DFT results

When Sn₂Cd₂MgO₅ (space group Cm, #8) is calculated with DFT-PBEsol, the lattice constant a is 12.31 Å, the lattice constant b is 3.413 Å, the lattice constant c is 9.170 Å, the density is 6.081 g/cm³, the mean distance to the nearest neighbour is 2.058 Å and the β of the conventional cell is 126.6 °.
When ordered Ta₀.₂Nb₀.₈Ru (space group P2/m, #10) is calculated with DFT (r2SCAN), the lattice constant a is 6.944 Å, the lattice constant b is 3.071 Å, the lattice constant c is 7.460 Å, the density is 11.12 g/cm³, the mean distance to the nearest neighbour is 2.642 Å and the β of the conventional cell is 96.51 °.
When Ba2NiP2 (space group I4/mmm) is calculated with DFT (r2SCAN), the lattice constant a is 4.634 Å, the lattice constant c is 14.88 Å, the density is 4.109 g/cm³, the mean distance to the nearest neighbour is 2.560 Å, the shortest distance from P to its first shell of neighbours is 2.108 Å and the longest distance from P to its first shell of neighbours is 2.108 Å.
When Nb3Se2 (space group I4/mmm) is calculated with r²SCAN+D3(BJ), the lattice constant a is 3.393 Å, the lattice constant c is 16.67 Å, the density is 7.555 g/cm³, the mean distance to the nearest neighbour is 2.697 Å, the shortest distance from Se to its first shell of neighbours is 2.679 Å and the longest distance from Se to its first shell of neighbours is 2.768 Å.
We ran DFT (r2SCAN) on SnNiCu₂ (space group R3m, #160) (P = 10 GPa) and found that its lattice constant a is 4.159 Å, its lattice constant c is 20.39 Å, its density is 9.930 g/cm³, its mean distance to the nearest neighbour is 2.515 Å, its shortest distance from Sn to its first shell of neighbours is 2.504 Å and its longest distance from Sn to its first shell of neighbours is 2.999 Å.
We ran hybrid DFT (HSE06) on ordered Na₀.₅Li₀.₅CaCl₃ (space group R3, #146) and found that its lattice constant a is 6.845 Å, its lattice constant c is 18.63 Å, its density is 2.127 g/cm³ and its mean distance to the nearest neighbour is 2.666 Å.
When CuCo₆Ti₅ (space group Immm, #71) (uniaxially strained by +3% along [001]) is calculated with DFT (r2SCAN), the lattice constant a is 4.070 Å, the lattice constant b is 5.931 Å, the lattice constant c is 12.40 Å, the density is 7.282 g/cm³, the mean distance to the nearest neighbour is 2.483 Å and the shortest distance from Ti to its first shell of neighbours is 2.447 Å.
We ran DFT (r2SCAN) on Pb₂SbTaO₆ (space group R3̄, #148) (P = 6 GPa) and found that its lattice constant a is 5.964 Å, its lattice constant c is 13.63 Å, its density is 9.647 g/cm³, its mean distance to the nearest neighbour is 2.118 Å and its mean distance from the Pb site to its 9 nearest neighbours is 2.763 Å.
We ran DFT (r2SCAN) on Ta₂Zr₂C₃ (space group C2/m, #12) and found that its lattice constant a is 10.98 Å, its lattice constant b is 3.259 Å, its lattice constant c is 5.527 Å, its density is 10.07 g/cm³, its mean distance to the nearest neighbour is 2.202 Å and its β of the conventional cell is 104.6 °.
When CoRh₅ (space group P4/mmm, #123) (uniaxially strained by -2% along [001]) is calculated with DFT-PBEsol, the lattice constant a is 2.678 Å, the lattice constant c is 10.84 Å, the density is 12.25 g/cm³, the mean distance to the nearest neighbour is 2.595 Å, the shortest distance from Co to its first shell of neighbours is 2.536 Å and the longest distance from Co to its first shell of neighbours is 2.678 Å.
We ran r²SCAN+D3(BJ) on Sn₃Hf₂Se₁₀ (space group C2/m, #12) (-1.5% (001) biaxial strain) and found that its lattice constant a is 13.82 Å, its lattice constant b is 3.730 Å, its lattice constant c is 14.89 Å, its density is 6.507 g/cm³, its mean distance to the nearest neighbour is 2.668 Å and its shortest distance from Se to its first shell of neighbours is 2.651 Å.
When ordered Ba₀.₅Ca₀.₅RuO₃ (space group Pmn2₁, #31) (P = 7.5 GPa) is calculated with DFT (r2SCAN), the lattice constant a is 7.758 Å, the lattice constant b is 5.512 Å, the lattice constant c is 5.487 Å, the density is 6.730 g/cm³, the mean distance to the nearest neighbour is 2.064 Å and the shortest distance from Ba to its first shell of neighbours is 2.523 Å.